Simulation summary

1. N3TiZr2 (P2_1/m, no. 11): DFT-PBEsol formation energy per atom -1.92 eV/atom
2. Al2PbS4 (Cccm, no. 66), +1% biaxial strain in the (001) plane: DFT (LDA) electron effective mass m* 0.51 m_0
3. β-silicon nitride (P6_3/m, no. 176), -2% biaxial strain in the (10-10) plane: SevenNet-0+D3(BJ) (machine-learned potential) strain energy per atom 12.02 meV per atom, average of the two in-plane principal stresses (tension taken as positive) -9.366 GPa
4. InGaSeTe (P-6m2), at 4 GPa: MACE-MPA-0+D3(BJ) (machine-learned potential) volume per atom 26.5 Å³ per atom
5. Hg2STe (P4/nmm), at 3 GPa: DFT (LDA) calculated bandgap energy 0.00 eV
6. Na2NbO6Ta (R3, no. 146): HSE06@PBE calculated bandgap energy 6.23 eV
7. GeSi5C6 (P3m1): GFN1-xTB (tight binding) electron effective mass m* 0.64 m_0
8. w-BN (P63mc): PBEsol0 calculated bandgap energy 7.27 eV; vs measured: BN (hexagonal, P63/mmc): band gap 5.9 eV
9. CuAu-ordered AsGa2Sb, +2% biaxial strain in the (001) plane: DFT-PBEsol volume per atom 26.3 Å³ per atom
10. Nb2SSe3 (P3m1, no. 156): DFT-r2SCAN (remark: doubtful: it includes the strain energy of another functional's geometry) formation energy per atom -1.03 eV/atom
11. Sr2ZrSnO6 (Amm2): DFT-PBE formation energy per atom -2.74 eV/atom
12. ZrOS (P213), +0.75% biaxial strain in the (001) plane: PW91 calculated lowest direct bandgap 2.951 eV